compound & space group & theory & volume [Å³/atom] \\
\hline
orthorhombic In1 N2 Sc1 & Amm2, No. 38 & DFT (PBEsol) & 12 \\